HISS run on interstitial H near the interface of nitrided SiO2 on the polar faces of 4H-SiC, 1.5 Å into the amorphous SiO2 from interface 1, the Si face, (0001), of 4H-SiC against nitrided SiO2, bonded to 1 C at charge +2, bonded to 1 C at charge -1 (remark: one site in one model; one charge is only metastable; includes a wider rearrangement of the stack; not converged with the cell's size; the same calculation in HSE06 missed its lab check) finished: thermodynamic transition level ε(+2/+1) relative to the 4H-SiC valence band maximum = -0.05 eV